DFT results

* Tb12Os5C15 in No. 189: r2SCAN meta-GGA net spin magnetisation M_spin of the non-4f electrons with SOC 0.88 μB per formula unit